Calculated properties

We ran r2SCAN+rVV10 on OsCl<sub>6</sub> (space group P-31m) and found that its volume per atom is 23.4 Å^3/atom. When Pb<sub>3</sub>Se<sub>2</sub>Cl<sub>2</sub> (space group C2/m) is calculated with r2SCAN+rVV10, the formation energy from the elements is -0.94 eV/atom. When Al<sub>2</sub>Ir<sub>2</sub>CoMnTi<sub>2</sub> (space group P-4m2) is calculated with r²SCAN, the local magnetic moment on Ti is -0.16 μB, the local magnetic moment on Mn is 3.47 μB and the local magnetic moment on Co is -1.58 μB. We ran r2SCAN+rVV10 on Sn<sub>2</sub>Ca<sub>6</sub>NSe (space group Fm-3m) and found that its Se 4p orbital occupancy per atom is 5.4 and its selenium 4p band centre (filled states only, Fermi level at zero) is -3.63 eV. When HfCe<sub>2</sub>Se<sub>5</sub> (space group Pnma) is calculated with r²SCAN, the Hf–Se nearest-neighbor distance is 2.67 angstrom and the Ce–Se nearest-neighbor distance is 3.04 angstrom. When SnFeF<sub>6</sub> (space group P-1) is calculated with r2SCAN+U, the E_above_hull is 0.0 meV atom⁻¹, the mass density is 4.36 g/cc and the formation energy with SOC is -2.673 eV/atom. We ran r2SCAN shifted to the HSE06 gap + spin-orbit coupling on BiLaLi<sub>2</sub>Se<sub>4</sub> (space group P2/m) and found that its long-wavelength index of refraction is 3.00, its clamped-ion dielectric permittivity ε(∞) is 9.00, its real part of the complex refractive index at 589 nm is 3.91, its Δn(λ → ∞) is 0.128, its 589 nm birefringence is 0.408 and its direct optical absorption onset E<sub>onset</sub> at 1 μm⁻¹ is 2.07 eV. We ran r²SCAN on CaAl2P2 (space group P63/mmc) and found that its shear modulus μ is 52.0 GPa, its elastic modulus (E) is 126 GPa, its ν is 0.21, its mass density is 2.43 g/cc, its bulk modulus (K) is 73.1 GPa and its universal anisotropy index A^U is 0.04. When Rh<sub>5</sub>ScCa<sub>2</sub>Ge<sub>2</sub> (space group P4/mbm) is calculated with r²SCAN, the formation energy from the elements is -0.73 eV/atom. We ran r2SCAN + spin-orbit coupling on Zn<sub>3</sub>CoHf<sub>4</sub> (space group P4/mmm) and found that its magnetic anisotropy energy density is 0.87 MJ/m³, its MCA energy is 0.75 meV per magnetic atom and its spin magnetisation is 0.11 T. When Al<sub>2</sub>NiGeO<sub>6</sub> (space group R3) is calculated with r2SCAN+U, the relative change in magnetic moment per unit volumetric strain, (dM/M)/(dV/V) is 0.00 and the bulk modulus (K) is 237 GPa. When FeMnLa<sub>2</sub>O<sub>6</sub> (space group C2/m) is calculated with r2SCAN+U, the formation energy from the elements is -2.91 eV/atom. When ordered Mg<sub>0.5</sub>Cd<sub>0.5</sub>Se (space group Pc) is calculated with r2SCAN+rVV10, the elastic stiffness constant C<sub>44</sub> is 19.4 GPa, the elastic stiffness constant C<sub>55</sub> is 11.1 GPa, the elastic stiffness constant C<sub>66</sub> is 12.4 GPa, the elastic stiffness constant C<sub>15</sub> is 1.0 GPa, the elastic stiffness constant C<sub>25</sub> is 3.5 GPa and the elastic stiffness constant C<sub>35</sub> is 2.5 GPa. When IrSr<sub>6</sub>Sb<sub>2</sub> (space group P-62m) is calculated with r2SCAN+rVV10, the volume per atom is 34.2 Å^3/atom. When FePS (space group P2/m) is calculated with r²SCAN, the solar energy absorption of an opaque layer is 54 %, the visible light transmittance of a 10 nm film is 24 %, the spectral extent of optical hyperbolicity is 0.00 eV and the average interband ε₂ between 800 and 2500 nm is 9.2. When MgCaPBr (space group R-3m) is calculated with r2SCAN+rVV10, the Mg–P nearest-neighbor distance is 2.56 angstrom and the Ca–Br nearest-neighbor distance is 2.89 angstrom.